Simulation summary

Within r²SCAN, tetragonal Y2Eu2Se5 (I4/mmm) (remark: the magnetic order is undecided) is found to have a largest local moment of 6.81 Bohr magnetons, a saturation magnetic polarisation Js of 0.64 T, an absolute spin polarisation at the Fermi level of 90 % and an energy of the lowest non-ferromagnetic order relative to the ferromagnetic state of 0.0 meV per magnetic atom. Sr2SbF (Cmce) was studied in r²SCAN, where its ΔEf equals -2.29 eV per atom. Within r2SCAN+U+rVV10, trigonal MnRuO7S (P-3) is found to have a largest local moment of 2.76 Bohr magnetons, a saturation magnetic polarisation Js of 0.22 T, an absolute spin polarisation at the Fermi level of 98 % and an energy of the lowest non-ferromagnetic order relative to the ferromagnetic state of -50 meV per magnetic atom. triclinic Sc2NiO4 (P-1) was studied in r2SCAN+U, where its magnetic moment equals 0.03 μ_B/atom. Within r2SCAN+rVV10, monoclinic Ga2OC2N4 (Cm) is found to have a magnetic moment of 0.00 μ_B/atom. Within r²SCAN, tetragonal Mo3B (P-4m2) is found to have a ΔEf of -0.25 eV per atom. trigonal Rh2Ga3FeCu4O11 (P3m1) was studied in r2SCAN+U, where its net magnetization per magnetic atom after relaxation of the spin directions equals 0.00 Bohr magnetons. monoclinic Au3YO6 (C2/m) was studied in r²SCAN, where its ΔEf equals -1.13 eV per atom. monazite-type YPO4 was studied in r²SCAN, where its ΔEf equals -3.26 eV per atom. Within r²SCAN, orthorhombic YSm2LiTe5 (Cmc2_1) is found to have a theoretical density of 6.00 g/cm3 and an energy above the convex hull of competing phases of 25 meV atom⁻¹. orthorhombic GdB2C (Pmma) was studied in r²SCAN, where its V/N equals 11.5 Å³/atom. monoclinic HfTbNa3O5 (P2/c) was studied in r²SCAN, where its V/N equals 12.9 Å³/atom. Mo3GeSi5 (P-4m2) was studied in r²SCAN, where its incompressibility equals 211 GPa. Within r²SCAN, cubic GaTiMn2 (Fm-3m) is found to have an incompressibility of 86 GPa. Within r²SCAN, tetragonal RhRu3 (I4/mmm) is found to have an incompressibility of 323 GPa. Within G0W0@r2SCAN (with r2SCAN's spin-orbit coupling added), tetragonal Ga2Hg5S8 (I-4m2) is found to have a calculated minimum direct band gap (G0W0+SOC) of 1.60 eV and a calculated offset of the smallest direct gap above the band gap in G0W0 with SOC of 0.02 eV. PtAu2O5 (Pmma) was studied in r²SCAN (remark: the magnetic order is undecided), where its largest local moment equals 0.21 Bohr magnetons, its saturation magnetic polarisation Js equals 0.03 T, its absolute spin polarisation at the Fermi level equals 13 % and its energy of the lowest non-ferromagnetic order relative to the ferromagnetic state equals -0.2 meV per magnetic atom. orthorhombic Al6Co5Mn (Cmmm) was studied in r²SCAN, where its largest local moment equals 3.14 Bohr magnetons, its saturation magnetic polarisation Js equals 0.14 T, its absolute spin polarisation at the Fermi level equals 50 % and its energy of the lowest non-ferromagnetic order relative to the ferromagnetic state equals 10 meV per magnetic atom. Sr3Ga4O6S3 (P312) was studied in r2SCANh, where its V/N equals 18.6 Å³/atom. Within r²SCAN, hexagonal Zn2Pt (P6_3/mmc) (spin-unpolarized) is found to have a theoretical density of 12.52 g/cm3, a cohesive energy of the solid of 3.29 eV per atom and a N(EF) of 0.291 per eV per atom. Within r²SCAN, the (11-22) surface of YHg2 (P6/mmm) is found to have an electron work function of 3.63 eV. trigonal Sn2InAu2Si3 (P-3m1) was studied in r²SCAN, where its ΔEf equals -0.04 eV per atom. monoclinic NbCu2BaN3 (P2_1/c) (spin-unpolarized) was studied in r²SCAN, where its ΔEf equals -0.59 eV per atom. orthorhombic Ga3BiO6 (Pbcm) (spin-unpolarized) was studied in r2SCAN+U+rVV10, where its theoretical density equals 7.90 g/cm3. As measured, CoB (Pnma) has a density of 7.25 g/cm³ (291 K). Within r²SCAN, hexagonal CoB (P-6m2) is found to have a theoretical density of 7.04 g/cm3, a cohesive energy of the solid of 5.46 eV per atom and a N(EF) of 0.195 per eV per atom. Within HSE06 fit to orders, delafossite FeCuO2 (transition: Néel) is found to have a paramagnetic Curie temperature θp by energy-mapping analysis with HSE06 of 32 K. Within r²SCAN, tetragonal La3B2 (P4/mbm) is found to have a ΔEf of -0.28 eV per atom. rhombohedral Ni6O5F2 (R-3m) was studied in r2SCAN+U+rVV10, where its theoretical density equals 6.28 g/cm3 and its energy above the convex hull of competing phases equals 30 meV atom⁻¹. Within r²SCAN, tetragonal NiFe2MgSc4 (I4/mmm) is found to have an incompressibility of 77 GPa. orthorhombic ScAg2YO4 (Pnnm) was studied in r²SCAN, where its magnetic moment equals 0.00 μ_B/atom. orthorhombic MgB4O7 (Iba2) was studied in G0W0 with the Bethe-Salpeter equation (from r2SCAN), where its calculated optical bandgap at the G0W0/BSE level equals 8.06 eV, its lowest direct excitonic transition energy from G₀W₀ and the Bethe–Salpeter equation equals 8.06 eV and its calculated excitonic binding energy entering the optical bandgap equals 0.95 eV. PtSnS2 (P21/c) was studied in r2SCAN+rVV10, where its magnetic moment equals 0.00 μ_B/atom.